Calculated properties

Within PET-OMat-S (machine-learned potential), TiIr2B4 (space group Immm, orthorhombic) is found to have a modulus of rigidity (Hill average) of 133.0 GPa, a VRH Young's modulus of 344.9 GPa, a Poisson's ratio (Voigt–Reuss–Hill average) of 0.296, a longitudinal sound speed in the polycrystalline material of 6.240 km s⁻¹, an aggregate shear-wave velocity VS of 3.357 km s⁻¹ and a ΘD (elastic) of 525.8 K.
Within PET-MAD-S 1.6 (machine-learned potential), MgHg5S6 (space group C222, orthorhombic) is found to have a modulus of rigidity (Hill average) of 13.12 GPa, a VRH Young's modulus of 36.44 GPa, a Poisson's ratio (Voigt–Reuss–Hill average) of 0.389, a longitudinal sound speed in the polycrystalline material of 3.303 km s⁻¹, an aggregate shear-wave velocity VS of 1.409 km s⁻¹ and a ΘD (elastic) of 161.0 K.
BaCuO6I (space group P-31m, trigonal) was studied in SevenNet-l3i5 (machine-learned potential), where its modulus of rigidity (Hill average) equals 16.36 GPa, its VRH Young's modulus equals 45.08 GPa, its largest normal-mode wavenumber at the simulation cell's Brillouin-zone center equals 520.7 cm-1, its energy per atom referenced to the P312 atomic arrangement equals 345.9 meV per atom, its Poisson's ratio (Voigt–Reuss–Hill average) equals 0.378 and its longitudinal sound speed in the polycrystalline material equals 4.121 km s⁻¹.
Within SevenNet-l3i5 (machine-learned potential), TaNbWMo (space group F-43m, cubic) is found to have a modulus of rigidity (Hill average) of 44.73 GPa, a VRH Young's modulus of 126.1 GPa, a C11 of 299.4 GPa, a C12 of 199.1 GPa, a C44 of 41.44 GPa and a Poisson's ratio (Voigt–Reuss–Hill average) of 0.410. When TaNbWMo (Im-3m) is measured, the Young's modulus is 220 GPa (296 K, from compression stress-strain curve, compression test).
Y2CrAlO6 (space group P4/mmm, tetragonal) was studied in HSE06 (remark: not the ground state), where its modulus of rigidity (Hill average) equals 132.3 GPa, its VRH Young's modulus equals 329.9 GPa, its C11 equals 390.9 GPa, its C12 equals 157.6 GPa, its C13 equals 104.3 GPa and its C33 equals 443.1 GPa.
Within PET-OMat-S (machine-learned potential), Ti2NbSn (space group P42/mmc, tetragonal) (remark: doubtful: the cell is unstable against strain in DFT) is found to have a modulus of rigidity (Hill average) of 29.03 GPa, a VRH Young's modulus of 80.59 GPa, a C11 of 179.2 GPa, a C12 of 76.54 GPa, a C13 of 90.09 GPa and a C33 of 219.3 GPa.
UAsSe (space group P4/nmm, tetragonal) was studied in MACE-MPA-0 (machine-learned potential), where its modulus of rigidity (Hill average) equals 49.65 GPa, its VRH Young's modulus equals 124.0 GPa, its C11 equals 150.0 GPa, its C12 equals 83.84 GPa, its C13 equals 45.74 GPa and its C33 equals 111.4 GPa.
Within PBEsol, TlNiScF6 (space group P312) is found to have a modulus of rigidity (Hill average) of 13.29 GPa, a VRH Young's modulus of 35.77 GPa, a C11 of 73.62 GPa, a C12 of 40.21 GPa, a C13 of 26.99 GPa and a C33 of 39.23 GPa.